When an Y–Sr defect pair (Y_La–Sr_La) in hexagonal lanthanum oxide (charge 0, spin 1/2, about C1 symmetry, nucleus: O with 1 Y at 2.24 Å, 1 Sr at 2.45 Å, 2 La at 2.45 to 2.68 Å and 1 O at 2.49 Å, 2.49 Å from the atom with the most spin) is calculated with HSE06 (remark: a lower, rearranged state exists), the ¹⁷O hyperfine coupling (A_xx + A_yy + A_zz)/3 is -44.6 MHz, the ¹⁷O anisotropic HFCC A_aniso (A∥ = A_iso + 2A_aniso) is -60.0 MHz, the nuclear quadrupole coupling constant of ¹⁷O is -7.13 MHz, the EFG asymmetry (V_xx − V_yy)/V_zz is 0.06, the spin-up minus spin-down electron count in the atom's Voronoi cell is 0.383 electrons and the s-projected spin magnetization within the atom's PAW sphere is 0.008 electrons.
When the reaction Si2H6* → 2 SiH3* on Ni/Si-terminated NiSi(111) precovered with 0.6 iPr-dad per nm² (1.54 nm² cell, iPr-dad: 1,4-diisopropyl-1,4-diazabutadiene) is calculated with r²SCAN+rVV10//rev-vdW-DF2 (remark: the same calculation in rev-vdW-DF2 missed its lab check on clean surfaces' barriers; an adsorbed state may be short-lived), the E_TS − E_IS, with the adsorbed reactant as initial state is 0.48 eV.
When an antiparallel bilayer of H-WTe2 on ZrS2 with its upper layer shifted 1/6 of the cell's long diagonal from AbC CbC stacking (sites lettered from the bottom, anions in capitals, strained to a common lattice, AbC AcA is at 1/3) is calculated with r²SCAN+rVV10 (remark: not checked against measurements; rough, as the gap is nearly or fully closed), the energy relative to AbC AcA stacking is 53.44 meV per unit cell, the vdW gap d_vdW (atomic plane to atomic plane) is 3.575 Å and the electrostatic potential step Δφ across the slab (vacuum above minus below) is 463.5 mV.
We ran RPBE ΔSCF on r²SCAN+rVV10 geometries on a Si atom (bonded to 4 Br, and to O and Ir of the surface) of intact adsorbed SiBr4 on Ir(111) surface with a 1/4 ML (2×2) oxygen overlayer in fcc hollow sites (surface concentration Γ = 0.98 nm⁻²) (remark: its lab check passed, but had no case like this; at best metastable, as a reacted form is lower) and found that its Si 2p3/2 BE (vs. E_F, one-point calibration to experiment) is 101.30 eV.
We ran r2SCAN on P on Si's site in beta-Si3N4 (space group P63/m) (charge -3, P relaxed off the site, like an interstitial beside a vacancy) and found that its smallest eigenvalue of the on-site force-constant matrix of P is 11.0 eV/Å², its on-site IFC of P (intermediate axis) is 18.0 eV/Å² and its maximum principal value of the onsite force-constant tensor Φ_ii of the phosphorus atom is 27.5 eV/Å².
We ran DD-PBE0 on HSE06 geometries on Ba on Hf's site next to W on Hf's site in monoclinic HfO2 (space group P21/c) (charge -1, spin 1/2, about C1 symmetry, nucleus: Hf with 7 O at 2.06 to 2.23 Å, 3.85 Å from the atom with the most spin) and found that its spin-up minus spin-down electron count in the atom's Voronoi cell is 0.008 electrons.
We ran RPBE//r²SCAN+rVV10 on the reaction O-H* + TaF5 → O-TaF4* + HF (first ligand exchange) on hydroxylated α-Al₂O₃(0001) (15.3 bridging OH nm⁻²) (1.37 nm² supercell) (remark: r2SCAN+rVV10 missed its lab check on barriers) and found that its transition-state energy above the adsorbed reactants is 1.19 eV, its saddle-point energy relative to the reactant asymptote is 0.51 eV, its reverse activation energy relative to the adsorbed products is 1.17 eV and its overall energy barrier including desorption (largest rise from any state to a subsequent one) is 1.19 eV.
When Pd replacing Zr in monoclinic zirconia (space group P2₁/c, #14) (charge -1, spin 1/2, about C1 symmetry, nucleus: O with 3 Zr at 2.15 to 2.36 Å and 1 Pd at 2.19 Å, 2.19 Å from the atom with the most spin) is calculated with r²SCAN on HSE06 geometries (remark: in a test radical the isotropic part was over 25% off the all-electron value), the ¹⁷O hyperfine coupling (A_xx + A_yy + A_zz)/3 is -12.8 MHz and the ¹⁷O anisotropic HFCC A_aniso (A∥ = A_iso + 2A_aniso) is -2.47 MHz.
When the reaction Si-O + H2S → Si-SH + H-O of one molecule with one Si-O bond in low-k organosilicate glass (SiCOH) with a 1:3 CH3:Si ratio (Si₃₀C₁₀O₅₅H₃₀ supercell) (attack at the Si of one SiO4 unit, 1.62 Å bond taken as typical, leaving O shared by 2 Si with a bridging angle of 136°) is calculated with r²SCAN on r²SCAN+rVV10 geometries (remark: not checked against measurements; the glass is a bond-switching model), the pre-reactive complex energy relative to the separated reactants (free molecule and empty glass) is -0.16 eV.
We ran spin-polarized r²SCAN+rVV10 on geometries relaxed without spin on a shorted capacitor of tetragonal (P4mm) PbTiO3 (001) between NbO2-ended SrNbO3(001) electrodes (17 cation planes thick, ending in PbO, cubic perovskite SrNbO3 strained to fit the film, started as one domain, polarity named as it started) (remark: the same calculation in HSE06 missed its lab check; the film split into two opposed domains, so its polarization and field are only means; the relaxation didn't fully converge; sensitive to the k-mesh; sensitive to spin; carriers spilled into the film in r2SCAN+rVV10, so barriers and fields reflect a pinned band edge, not the interface; rough, as the potential in the film isn't linear) and found that its electron barrier Φ_e at the interface with negative bound polarization charge is -0.56 eV, its electron Schottky barrier height with polarization pointing toward the interface is -0.68 eV, its hole Schottky barrier height with polarization pointing away from the interface is 2.43 eV and its hole injection barrier at the electrode to which the polarization points is 2.55 eV.
We ran r²SCAN+rVV10 on the etch step F2(g) → F (on 1 Ge) + F (on 1 O) (F2 breaking its F-F bond) on GeO₂(110) (rutile, P4_2/mnm, clean surface) (1.07 nm² surface cell) (remark: sensitive to the slab's thickness; charges from the smooth valence density) and found that its Bader charge summed over all atoms from the incoming gas in the adsorbed-product configuration is -0.83 e.
When SiCl₄ adsorbed on Si-terminated CoSi₂(111) with 3.4 EtCp groups per nm² adsorbed beforehand (surface cell area 1.49 nm²) is calculated with optB88-vdW//rev-vdW-DF2 (remark: the same calculation in rev-vdW-DF2 missed its lab check on clean surfaces; the layer has a lower arrangement that the search missed; the clean surface's cell may differ in width), the shift in adsorption energy vs. the clean surface (positive if weaker) is -0.03 eV.
When the reaction Ni(tmeda)Cl2* → Ni(tmeda)Cl* + Cl* on Al-terminated Ni2Al3(10-11) (tmeda: tetramethylethylenediamine) is calculated with RPBE//rev-vdW-DF2 (remark: may be bound too weakly, as this method favours another spin; it probably has a faster way to split; the top lies below the separated reactants or products), the E_TS − E_IS, with the adsorbed reactant as initial state is -0.01 eV and the E_TS relative to the gas-phase reactant is -3.10 eV.
We ran r²SCAN+rVV10 on the band of the Si-O stretch of OH bonded to Si (mixed with the motion of the slab's own bonds; bend of OH bonded to Si; the higher in wavenumber of 2 such; 6 modes per cell) at the reacting site after the step Hf-O-H* + ZrCl4 → Hf-O-ZrCl3* + HCl (earlier: HfCl4 binds at O-H and loses Cl as HCl, then H2O replaces the grafted group's Cl with OH, releasing HCl (three times)) on α-cristobalite SiO₂(101) with a single-silanol density of 4.9 nm⁻² (cell area 1.6 nm²) (remark: such values missed their lab check in r2SCAN+rVV10; the product may have lower forms) and found that its lowest harmonic frequency in the band is 953 cm^-1, its harmonic wave number of the uppermost mode in the band is 1002 cm^-1, its harmonic frequency ω seen with the IR field perpendicular to the surface plane is 974 cm^-1 and its IR frequency in the harmonic approximation, with the E-field along the surface is 969 cm^-1.
When the breaking of the Ga-Sb bond in a cluster model of GaSb, Ga(OH)₂(H₂O)-SbH₂, on reaction with HBr in the aqueous phase (via initial addition of the incoming ligand to the metal, 1 M etchant as a preformed complex, 3 added explicit waters) is calculated with PBE0-D3(BJ)/SMD//B3LYP-D4 (remark: this method missed its lab check; the change with temperature is unreliable; the metal has fewer neighbors than in many solids, so may react far more easily than its film; the metal may hold too few waters; ωB97M-V's barriers on metals are below measured ones), the log10 of the pseudo-first-order Eyring rate constant per bond in s⁻¹ at 80 °C and 1 mol/L preassociated etchant is -2.1.
We ran r²SCAN-D4/SMD//B3LYP-D4 on the aqueous cleavage of the Si-N bond of Si(OH)3-NHSiH3 (a cluster model of silicon nitride) by acid hydrolysis with H3O⁺ (4 further explicit waters, etchant at 1 mol/L, associative path) (remark: this method missed its lab check; ωB97M-V's Si-N barriers are far below those from measured etch rates) and found that its overall free-energy barrier ΔG‡ (25 °C, largest climb from the reactants or any earlier minimum) is 32.3 kJ mol⁻¹ and its log10 of the per-bond transition state theory rate in s⁻¹ at 25 °C in 1 M etchant is 7.1.
We ran r²SCAN on HSE06 geometries on Pd replacing Al in aluminum nitride (charge +1, spin 1, about C3v symmetry, nucleus: N with 4 Al at 1.87 to 1.90 Å, 4.79 Å from the atom with the most spin, mean of 6 alike) and found that its C_Q(¹⁴N) is -0.05 MHz and its spin-up minus spin-down electron count in the atom's Voronoi cell is 0.022 electrons.
We ran rev-vdW-DF2 on the reaction Hf(NH2)(Cp)* → Hf(Cp)* + NH2* on Hf/N-terminated HfN(100) (remark: this method missed its lab check) and found that its E_TS − E_IS, with the adsorbed reactant as initial state is 1.47 eV.
We ran LAK on r²SCAN geometries on an O atom (bonded to 1 In and 2 Ga; to 2 In and 2 Ga without the defect; 2.34 Å from the defect) at interstitial H (charge +1; as a hydroxyl; nearest metals Ga at 2.4 Å, Ga at 2.5 Å, Ga at 2.9 Å, In at 3.0 Å and Ga at 3.1 Å) in amorphous In-Ga mixed oxide with a molar In-to-Ga ratio of 1:5 (remark: such values missed their lab check; a learned potential made the glass; includes a lasting rearrangement of the glass) and found that its ¹⁷O quadrupole coupling constant (C_Q) is 3.89 MHz.
We ran r²SCAN+rVV10//rev-vdW-DF2 on C6H8 (1,3-cyclohexadiene) adsorbed on Ru(0001) precovered by 2.9 CH₂CHCH₂ per nm² (1.02 nm² cell, chd: 1,3-cyclohexadiene) (remark: the same calculation in rev-vdW-DF2 missed its lab check on clean surfaces) and found that its adsorbate binding energy (negative = attractive) is -2.12 eV and its shift in adsorption energy vs. the clean surface (positive if weaker) is 0.77 eV.
We ran harmonic transition-state theory on optB88-vdW//rev-vdW-DF2 on CHCCHCCHO* → CHCCHCCH* + O* on Rh(100) (remark: the same calculation in rev-vdW-DF2 missed its lab check on barriers) and found that its lg(k_fwd/s⁻¹) at 200 °C is 1.9, its lg(k_fwd/s⁻¹) at 300 °C is 3.9, its lg(k_fwd/s⁻¹) at 400 °C is 5.3 and its log10(k_rev/s⁻¹) at 300 °C, per site at unit coverages is 5.0.
We ran DD-PBE0 on HSE06 geometries on a Li–Li defect pair (Li_Mg–Li_Mg) in magnesium oxide (charge 0, spin 1, about D2h symmetry, nucleus: O with 5 Mg at 2.07 to 2.10 Å and 1 Li at 2.12 Å, 3.04 Å from the atom with the most spin, mean of 4 alike) (remark: HSE06, which gave the structure, may spread the hole too far) and found that its ¹⁷O hyperfine coupling (A_xx + A_yy + A_zz)/3 is -2.84 MHz, its ¹⁷O anisotropic HFCC A_aniso (A∥ = A_iso + 2A_aniso) is -2.92 MHz, its nuclear quadrupole coupling constant of ¹⁷O is -0.66 MHz and its spin-up minus spin-down electron count in the atom's Voronoi cell is 0.038 electrons.
We ran r2SCAN on Al diffusion along the Σ19 (116)[1-10] symmetric tilt grain boundary in bcc Mo (remark: this method missed its lab check) and found that its energy barrier for migration along [11̄0] of the pair formed by Al on a Mo site and a Mo vacancy is 1.44 eV and its activation energy for migration of the Al interstitial or interstitialcy along [11̄0] is 1.21 eV.
We ran HSE06-D3(BJ)//r²SCAN+rVV10 with a ωB97M-V cluster correction on the etch step (*Ge)(*GeH)GeF2 + HF(g) + HF(g) → (*Ge)GeF3 + *GeH2 + HF(g) (HF breaking the Ge-Ge chain bond, with a second HF as the proton's relay; once the site has reacted with 1 HF) on H-Ge(110) surface with each top Ge atom singly terminated (1.36 nm² surface cell) (remark: not checked against measurements) and found that its E_coads (both molecules before reaction, negative when bound) is -0.75 eV, its energy of the separated products relative to the separated reactants is 0.39 eV and its reaction energy from separated reactants to adsorbed products is 0.04 eV.